First-principles data

crystal & space group & system & functional & remark & result \\
\hline
RbK2H2F (001) surface & I4/mmm, no. 139 & 8.4 Å film & HSE06 & - & theoretical band gap 3.94 eV \\
LaCrS3 (010) surface & Pnma, no. 62 & 5.7 Å film & PBEsol & - & surface energy 1.04 J/m² \\
Pd2Au3Sn2 (100) surface & C2/m, no. 12 & 4.6 Å film & HSE06 & - & work function 4.34 eV \\
MgTiIrPt & I-4m2 & (100) surface, 10.3 Å film & PBEsol & - & surface energy 2.18 J/m² \\
Sr3CaAu2Zn6 & Pm, no. 6 & - & PET-OMat-S (machine-learned potential) & doubtful: the cell and its end members may not have kept one structure & energy of mixing from Ca2AuZn3 and Sr2AuZn3 in the Cm structure 6.437 meV/atom \\
Zr2TiS6 & C2/m & sheet, 1 layer & HSE06+D3 & - & theoretical smallest direct gap 1.591 eV \\
ScPdGa & Pnma & (001) surface, 7.5 Å film & HSE06 & - & density of states within about 0.2 eV of the Fermi level 0.538 states/eV per atom \\
ZrGe5N8 & I-4 & - & M06 & - & theoretical band gap 3.58 eV \\
Ga3Al3P4As2 & P3m1 & neutral P vacancy (site 1 of 4), 48-atom cell & r²SCAN+D3(BJ) & doubtful: the moment doesn't fit the electron count, so bands are partly filled on this k-mesh & net spin moment of the cell 0.556 μB; largest spin moment on one atom 0.046 μB \\
Pt4Ni5 & C2/m & (110) surface, 13.3 Å film & HSE06 & - & density of states within about 0.2 eV of the Fermi level 0.280 states/eV per atom; spin polarisation near the Fermi level -20.47 %; largest spin moment on one atom 1.396 μB \\
Mn2Fe2CoPd2Ni & Fmmm & - & BEEF-vdW & - & density of states within about 0.4 eV of the Fermi level 1.049 states/eV per atom; spin polarisation near the Fermi level -43.45 %; largest spin moment on one atom 3.399 μB \\
BaSr4Ca4 & I4/mmm & - & r²SCAN+SOC & - & density of states within about 0.4 eV of the Fermi level 1.202 states/eV per atom \\
Y3NiAl3 & P-1, no. 2 & - & r²SCAN+rVV10 & - & density of states within about 0.4 eV of the Fermi level 0.786 states/eV per atom \\
TaSe2H & R3m & - & LAK & - & hole mass (harmonic mean over directions) 0.806 m_e \\
Mg3ZnO4 & C2/c, no. 15 & Na-on-Mg substitution (Na_Mg) (site 2 of 2), 1 in 12 & DD-RSH-CAM & doubtful: the k-mesh, or the interpolation on it, may be too coarse & theoretical widest gap near the Fermi level 4.992 eV; theoretical gap between filled and empty levels 0.000 eV; net spin moment of the cell 0.500 μB; largest spin moment on one atom 0.164 μB \\
Sr3Ni3Ga4 (11-20) surface & R3m, no. 160 & 10.3 Å film & PBEsol & - & surface energy 1.10 J/m² \\
CuInGa3 & P2_1/m, no. 11 & - & PET-OMat-S (machine-learned potential) & without LO-TO splitting & highest zone-center phonon frequency 189 cm⁻¹ \\
MoPt3 (110) surface & Pmmm, no. 47 & 4.5 Å film & HSE06 & - & theoretical band gap 0.00 eV \\
TaOI2 & C2/m, no. 12 & 2D slab, 1 layer & r²SCAN+D3(BJ) & - & mean electron effective mass 0.70 electron masses \\
Pt14BiSi20 & P1, no. 1 & close pair & PET-OMAD-S (machine-learned potential) & doubtful: the cells may differ in a second way, such as a distortion that only some of them made, so their differences needn't come from the stated change & interaction energy of the pair (negative for attraction) 0.102 eV \\
YScSi & I4/mmm, no. 139 & - & rMS-RPBEl & - & density of states within about 0.2 eV of the Fermi level 1.129 states/eV per atom \\
Sn2PbCdS4 & P4/mmm, no. 123 & - & LAK & - & density of states within about 0.4 eV of the Fermi level 0.096 states/eV per atom \\
V3Mo4 & R-3, no. 148 & neutral vacancy on the vanadium sublattice (v_V), 28-atom cell & SG4 & - & density of states within about 0.4 eV of the Fermi level 0.841 states/eV per atom \\
Ba2Y2SbAs & Cmcm, no. 63 & - & r2SCAN & - & density 5.286 g/cm³; mean distance to the nearest neighbour 3.261 Å; lattice constant a 6.758 Å; lattice constant b 17.68 Å; lattice constant c 6.828 Å; mean distance from As to its 4 nearest neighbours 3.089 Å \\
Zr3TiIn3Se8 & R-3m, no. 166 & - & PBEsol & - & density of states within about 0.4 eV of the Fermi level 0.533 states/eV per atom \\
lead telluride & - & slab model of the (11-20) surface, about 11 Å thick, with Ge for the outermost Pb & r2SCAN & - & electron affinity 4.61 eV \\
ZrTiGe2O8 & P2, no. 3 & - & r2SCAN & - & lattice constant a 4.638 Å; lattice constant b 5.357 Å; lattice constant c 4.911 Å \\
Sn3SiGe4C8 & Fmm2, no. 42 & - & LDA & - & mean electron effective mass 0.37 electron masses \\
ScNbO4 & C2/c & (110) surface, 9.0 Å film & r²SCAN+D3(BJ) & - & electron affinity 2.74 eV \\
TiNi2Te3 & P2_1/m, no. 11 & neutral Ti antisite on the Ni site (Ti_Ni) (8-fold site), 24-atom cell & LDA & - & density of states within about 0.4 eV of the Fermi level 0.645 states/eV per atom \\
TiTaMn & - & slab model of the (110) surface, about 11 Å thick, with Fe for the outermost Mn & r2SCAN & - & density of states within about 0.2 eV of the Fermi level 0.729 states/eV per atom \\
Sr3LaTa2Fe2O12 & P1, no. 1 & F-on-O substitution (F_O) (site 3 of 12), 8.33% F & r2SCAN & - & lattice constant a 5.752 Å; lattice constant b 5.719 Å; lattice constant c 7.896 Å; mean distance from the doped site to its 2 nearest neighbours 2.223 Å; change in volume per atom 2.476 % \\